Calculated properties

PbFCl-type SrFCl, Se_Cl, 1 of 8 replaced; GGA-PBEsol; net spin magnetisation per cell 0.998 μ_B; largest atomic spin magnetic moment 0.477 μ_B
P-AuBr, S_Br, 1-in-16 doping, with +1.2% equibiaxial strain parallel to (001); r²SCAN (remark: doubtful: the moment doesn't fit the electron count, so bands are partly filled on this k-mesh); net spin magnetisation per cell 0.880 μ_B; largest atomic spin magnetic moment 0.345 μ_B
monoclinic VSeO4 (#14), Vac_Se[0], 48-atom supercell; GGA-PBEsol; net spin magnetisation per cell 4 μ_B; largest atomic spin magnetic moment 0.574 μ_B
Na3AlGeSe (Cc), neutral Al vacancy, 24-atom cell; GGA-PBEsol (remark: doubtful: the moment doesn't fit the electron count, so bands are partly filled on this k-mesh); net spin magnetisation per cell 0.778 μ_B; largest atomic spin magnetic moment 0.053 μ_B